First-principles data

1. single N adatom on the Cu(100) surface: r2SCAN+rVV10 (remark: this method missed its lab check on barriers) adatom migration barrier for hopping in the most favorable direction 1.742 eV